r2SCAN with a full core hole gives an O atom (neighbours Ga at 1.91 Å (which has 5 O), Zn at 2.01 Å (4 O), In at 2.17 Å (5 O), In at 2.21 Å (5 O); 2.6 Å from the defect) at an O vacancy (charge +2; the missing O was bonded to 2 In, 1 Ga and 1 Zn; nearest metals In at 2.3 Å, Zn at 2.4 Å, In at 2.5 Å, Ga at 2.8 Å and Zn at 3.3 Å) in am-InGaZnO<sub>4</sub> (remark: such values missed their lab check; a learned potential made the glass) an O K-edge onset energy relative to that of the same atom in the defect-free cell of 0.04 eV and an O K-edge XAS centroid shift vs. the same atom in the defect-free structure of -0.17 eV.